{"formula": "Nd4 O9 Sr3", "sg": "No. 9", "xc": "HSE06", "volume per atom [Å³/atom]": 15}
{"formula": "Be2 Se3 Zn1", "sg": "No. 9", "xc": "HSE06", "calculated lowest direct bandgap [eV]": 3.83, "calculated E_gap with SO coupling [eV]": 3.40}
{"formula": "Mg1 N27 Sc18 Y8", "sg": "No. 164", "xc": "r2SCANh", "crystal density [g/cm^3]": 4.81, "energy relative to competing phases [meV atom⁻¹]": 71}
{"formula": "Sc2CoSn6", "sg": "Cmmm", "xc": "r2SCAN", "shear modulus μ [GPa]": 44, "elastic modulus [GPa]": 109}
{"formula": "O10 Sn1 Ti4", "sg": "No. 2", "xc": "HSE06", "formation energy [eV per atom]": -2.9}
{"formula": "Co3 Fe2 Si1(010) surface", "sg": "No. 65", "xc": "r2SCAN", "oxygen adsorption energy calculated with the r²SCAN functional [eV]": -0.839}
{"formula": "Au3 Ga2 Sr2", "sg": "No. 63", "case": "neutral Sr vacancy", "xc": "r2SCAN", "total magnetic moment difference (cell with one vacancy minus perfect cell) [μ_B]": 0.00}
{"formula": "B6 Ba1 Ni12", "sg": "No. 166", "case": "O interstitial", "xc": "r2SCAN", "binding energy for single-O insertion [eV]": 0.93, "V(host + one O atom) − V(host) [Å3]": 8.1, "net cell magnetic moment change ΔM for one added O atom [μ_B]": 0.00}
{"formula": "B36 Hf1 Sc17", "sg": "No. 166", "xc": "r2SCAN", "volume per atom [Å³/atom]": 10}
{"formula": "Be1 Mg1 O2(120) surface", "sg": "No. 33", "xc": "r2SCAN", "specific surface energy [J m⁻²]": 1.4}
{"formula": "Al3 N5 Sr3", "sg": "No. 2", "xc": "r2SCAN+rVV10", "net magnetization [μB/atom]": 0.0}
{"formula": "Ca2 Cu1 O3(110) surface", "sg": "No. 71", "xc": "r2SCAN", "specific surface energy [J m⁻²]": 1.0}